1. cubic BAs in F-43m, interstitial P, charge +1: r2SCAN P–As distance (3rd nearest As atom) 2.72 angstrom, spring constant for stretching between phosphorus and the 3rd closest arsenic atom 4.1 eV/Å²